DFT results

## Al4 S1 Se1 Te2 in P3m1, neutral point defect Se_S, 32 atoms per supercell, pure elements as reference
PBE+D3 results
remark: doubtful: it includes the strain energy of another functional's geometry
formation energy: 0.27 eV

## CuPt-ordered In2AsSb (11-20) surface, d_slab = 6.7 Å
RPBE results
electron affinity: 3.98 eV